DFT results

## CdGeO$_3$ (R$\bar{3}$c), +1% (0001) biaxial strain
DFT (r2SCAN) results
electron effective mass m*: 0.20 m_0

## MgZnO2 (P-3m1), +2.4% uniaxial strain along [11-20]
DFT (r2SCAN) results
electron effective mass m*: 0.34 m_0

## Ge$_2$ZrO$_6$ (Immm)
DFT (r2SCAN) results
electron effective mass m*: 0.28 m_0

## CdHgZnTe$_3$ (P3m1)
SCAN results
electron effective mass m*: 0.03 m_0

## w-BN, ε = +2.4% along [1$\bar{1}$00], all other strain components zero
DFT (PBEsol) results
electron effective mass m*: 0.42 m_0

## Sn2SiS4 (P21/c), +1.5% uniaxial strain along [010]
DFT (LDA) results
remark: doubtful
electron effective mass m*: 0.84 m_0

## CdZn$_5$S$_6$ (P3m1)
DFT (PBE) results
electron effective mass m*: 0.16 m_0

## Na$_2$Sb$_2$O$_3$Se (Imm2)
PBE+D3(BJ) results
remark: doubtful: the cell isn't fully relaxed
electron effective mass m*: 0.81 m_0

## HgPNI$_2$ (Amm2), under 2 GPa
rev-vdW-DF2 results
remark: doubtful: the k-points may have missed a band edge, or a crossing of bands
electron effective mass m*: 0.67 m_0

## ZnSnO2 (P21/m)
DFT (LDA) results
electron effective mass m*: 0.36 m_0

## ZrSiC$_2$ (R3m), in the TiSiC$_2$ lattice
DFT (r2SCAN) results
electron effective mass m*: 0.48 m_0

## rutile (TiO$_2$), applied [001]–[100] shear of +4.5%
GFN1-xTB (tight binding) results
electron effective mass m*: 1.14 m_0
measured: unstrained TiO2 (anatase, I41/amd): electron mass = 1 m_e (single crystal)

## 21R-SiC (R3m), +2.25% shear strain between [11-20] and [1-100]
DFT (PBEsol) results
electron effective mass m*: 0.45 m_0
measured: unstrained SiC (α, P63mc): electron mass = 0.6 m_e (averaged effective mass)

## cubic CsPbF$_3$
DFT (PBE) results
electron effective mass m*: 0.44 m_0

## LaLuO$_3$ (P3m1)
DFT (r2SCAN) results
electron effective mass m*: 1.15 m_0

## GaAl$_2$N$_3$ (P3m1), +0.75% (10$\bar{1}$0) biaxial strain
PBE+D3(BJ) results
electron effective mass m*: 0.24 m_0